Calculated properties

compound	symmetry	functional	calculated smallest direct gap [eV]
ordered PbSe0.8Te0.2	C2/m	vdW-DF3-opt1	0.451